Calculated properties

At the DFT-r2SCAN level, CdHgSe2 (space group Cm) (+1.5% biaxial strain in the (001) plane) shows a longest Cd–X distance (X = first-shell neighbor) of 2.674 angstrom and an out-of-plane strain normal to (001) of -1.907 %.